crystal	space group	case	method	remark	result
FeIrO<sub>4</sub>	#109	-	LDA	-	density of states within about 0.4 eV of the Fermi level 0.588 states/eV per atom; largest spin moment on one atom 0.890 μB
Ti<sub>2</sub>CrCoPt<sub>2</sub>Al<sub>2</sub>	#115	neutral Co-on-Ti antisite, 32-atom cell	r²SCAN	doubtful: the cells may be in different spin or electronic states, so their differences needn't come from the stated change	density of states within about 0.4 eV of the Fermi level 0.414 states/eV per atom; spin polarisation near the Fermi level 44.15 %; net spin moment of the cell 15 μB; largest spin moment on one atom 3.226 μB
TaPt<sub>2</sub>S<sub>3</sub>Se<sub>3</sub>	#156	neutral vacancy on the Ta sublattice, 36-atom cell	HSEsol	-	density of states within about 0.4 eV of the Fermi level 0.189 states/eV per atom
titanium nitride (TiN)	#221	-	TM	-	density of states within about 0.4 eV of the Fermi level 0.812 states/eV per atom
δ-Pd2Al3	P-3m1	-	HSE12	-	density of states within about 0.4 eV of the Fermi level 0.182 states/eV per atom
WIr<sub>7</sub>	#225	neutral vacancy on the W sublattice, 32-atom cell	PBEsol	-	density of states within about 0.4 eV of the Fermi level 0.795 states/eV per atom
Ta<sub>2</sub>Co	#140	Na substitutional on Ta, 1 in 16	PBEsol	-	density of states within about 0.4 eV of the Fermi level 0.964 states/eV per atom
Mo<sub>6</sub>PtNi	#123	neutral Mo-on-Pt antisite, 32-atom cell	r²SCAN	-	density of states within about 0.4 eV of the Fermi level 0.884 states/eV per atom